amorphous Si3N4 with 4.3 NH2 and 4.3 NH per nm², band of the symmetric N-H stretch of hydrogen-bonded NH2 bonded to Si (one mode per cell) at the reacting site after the step N-H* + HfCl4 → N-HfCl3* + HCl, 1.2 nm² cell by DFT (PBEsol) (remark: not checked against measurements; one small patch, and a learned potential made the glass; the product may have lower forms) => I_IR per cell (E ⊥ surface) 40 km/mol
thermal ALD of NiSi from sequential Ni(CO)4, Si2Cl6 and H2 pulses, in that order, on mixed Ni/Si-terminated NiSi(010) (b < a < c axis setting), doses: 10 Pa for 2 s then 100 Pa for 10 s then 100 Pa for 10 s, with 5 s purges by a mean-field microkinetic model on r²SCAN+rVV10//rev-vdW-DF2 (worse than guessing on published processes) (remark: this model missed its lab check; growth from the precursor alone may be false; the model has no sink for the precursor's carbon, so any that stays limits growth; saturation is unsure, as dense layers rebuild the surface; unlimited, CVD-like growth from an endless supply of gas, off the film's composition, with solid C favoured) => net growth per cycle of nickel at a deposition temperature of 200 °C 300 atoms/nm², net growth per cycle of silicon at a deposition temperature of 200 °C 0.00 atoms/nm², net growth per cycle of nickel at a deposition temperature of 400 °C 14000 atoms/nm², net growth per cycle of silicon at a deposition temperature of 400 °C 0.12 atoms/nm²